{"compound": "InGaZnO4 quenched into the amorphous state at 270 K ps⁻¹", "system": "In atom (with a share of the trapped electrons; neighbours O at 2.13, 2.21, 2.25, 2.55 and 2.56 Å; nearest metal Ga at 2.62 Å; 2.05 Å from the defect) at an O vacancy holding one H (charge -1; as H on metal; the missing O was bonded to 1 In, 1 Ga and 2 Zn; nearest metals Zn at 1.8 Å, In at 2.0 Å, Ga at 2.2 Å, Zn at 2.3 Å and In at 3.4 Å)", "method": "r2SCAN", "remark": "a learned potential made the glass; it may ionize in a larger cell; metals trap two of the electrons, and in HSE06 such forms are almost never as stable as charge +1; includes a lasting rearrangement of the glass", "defect-induced increase in the s-electron population of the atom's sphere": 0.16}